Calculated properties

formula  space group  functional  remark  formation energy [eV atom⁻¹]
tetragonal Cu3Ni3Sb2  P-4m2  BLYP  doubtful: it includes the strain energy of another functional's geometry  0.19